Calculated properties

Crystal & Space group & System & Theory & Remark & Result \\
\hline
YRu2GeSi & I4mm & - & PBEsol+DMFT & - & maximum long-time d-shell magnetic moment in the paramagnetic phase 0.073 μ_B; maximum short-time (τ = 0) d-shell moment 1.436 μ_B; quasiparticle mass enhancement 1.086 \\
NbRu2Al & Fm-3m & +1% uniaxial strain along [111] & PBEsol+DMFT & - & maximum long-time d-shell magnetic moment in the paramagnetic phase 0.076 μ_B; maximum short-time (τ = 0) d-shell moment 1.651 μ_B \\
cubic CaPdF$_6$ & Fm$\bar{3}$m & biaxial ε$_∥$ = +1%, (111) plane & PBEsol+DMFT & - & maximum long-time d-shell magnetic moment in the paramagnetic phase 0.034 μ_B; maximum short-time (τ = 0) d-shell moment 0.987 μ_B \\
CaCuO2 & P4/mmm & +2% uniaxial strain along [100] & PBEsol+DMFT & - & maximum long-time d-shell magnetic moment in the paramagnetic phase 0.243 μ_B; maximum short-time (τ = 0) d-shell moment 0.793 μ_B; quasiparticle mass enhancement 2.106 \\
tetragonal Ag$_2$Ni$_5$ & I4/mmm & - & PBEsol+DMFT & - & maximum long-time d-shell magnetic moment in the paramagnetic phase 0.354 μ_B; maximum short-time (τ = 0) d-shell moment 1.038 μ_B; quasiparticle mass enhancement 2.440 \\
orthorhombic NbWSi & Fmmm & constrained to the HfWSi lattice & PBEsol+DMFT & - & maximum long-time d-shell magnetic moment in the paramagnetic phase 0.122 μ_B; maximum short-time (τ = 0) d-shell moment 1.731 μ_B; quasiparticle mass enhancement 1.055 \\
Cr2O3 & R-3c & - & PBEsol+DMFT & not the ground state & maximum long-time d-shell magnetic moment in the paramagnetic phase 2.907 μ_B; maximum short-time (τ = 0) d-shell moment 3.053 μ_B \\
tetragonal Sc$_2$TiN$_3$ & I4/mmm & - & PBEsol+DMFT & - & maximum long-time d-shell magnetic moment in the paramagnetic phase 0.071 μ_B; maximum short-time (τ = 0) d-shell moment 1.376 μ_B; quasiparticle mass enhancement 1.112 \\